Computed values

Within r²SCAN+rVV10, the etch step (*O)2SiF2 + MeOH(g) → (*O)SiF2(OCH3) + *OH (MeOH breaking the Si-O back bond; once the site has reacted with 1 HF) on amorphous SiO₂ with a surface OH density of 4.1 nm⁻² (Si site with initial bond lengths Si-F 1.57, 1.58 Å and Si-O 1.59, 1.61 Å, breaking the 1.61 Å bond, 1.45 nm² cell) (remark: one patch of a glass that a learned potential made; one site of one small amorphous model; the surface is metastable, as it has a lower form; charges from the smooth valence density) is found to have a Bader charge on the reacting Si in the TS of 3.27 e and a Bader charge on the reacting H in the TS of 0.67 e.